Computed values

| Compound | System | Theory | Remark | Result |
|---|---|---|---|---|
| α-cristobalite SiO2(101) with a single-silanol density of 4.9 nm⁻² | reaction O-H* + SiHMe3 → O-SiMe3* + H2 (first ligand exchange), A_cell = 1.63 nm² | r²SCAN+rVV10 | - | vacuum-referenced highest occupied level of the reacted slab once any volatile product has desorbed -7.39 eV; lowest unoccupied orbital energy of the slab on the vacuum scale after the step, once any gaseous product has left -1.36 eV; Δμ_⊥ per cell after the step vs. the surface before it (positive outward, any gas product removed) 0.20 e Å |
| (0001) face of β-Si3N4 carrying 6.0 Si–H and 6.0 NH per nm² | etch step (*N)2(*NH)SiH + HF(g) + H2O(g) → (*N)(*NH)SiHF + *NH + H2O(g) (HF breaking the Si-N back bond (to *N), with H2O as the proton's relay), A_cell = 1.50 nm² | r²SCAN+rVV10 | - | energy of the highest occupied state of the initial slab, referenced to vacuum -5.15 eV; E_LUMO − E_vac of the slab before reaction -0.63 eV; E_HOMO of the reacted slab (E_vac = 0, any gas product removed) -5.21 eV; lowest unoccupied orbital energy ε_LUMO of the slab relative to E_vac (post-step, any volatile product removed) -0.69 eV |
| Ge(111), with one H on each top Ge atom | etch step (*Ge)GeF3 + F2(g) → *GeF + GeF4(g) (F2 breaking the last Ge-Ge back bond; once the site has reacted with 2 HF), 1.25 nm² cell | r²SCAN+rVV10 | its k-points omit Γ, so the gap may be too wide; may include the relief of strain in an etched pit | E_HOMO of the reacted slab (E_vac = 0, any gas product removed) -4.88 eV; lowest unoccupied orbital energy ε_LUMO of the slab relative to E_vac (post-step, any volatile product removed) -3.28 eV |
| adsorbate-free bixbyite Y2O3(111) | etch step *Y + *OH + HF(g) → *Y-F + H2O(g) (HF turning OH into H2O; once the site has reacted with 1 HF), A_cell = 1.94 nm² | r²SCAN+rVV10 | - | E_HOMO of the reacted slab (E_vac = 0, any gas product removed) -5.73 eV; lowest unoccupied orbital energy ε_LUMO of the slab relative to E_vac (post-step, any volatile product removed) -2.22 eV; change in supercell dipole along the outward surface normal, from the pre-reaction surface to the post-reaction surface free of gaseous products -0.17 e Å |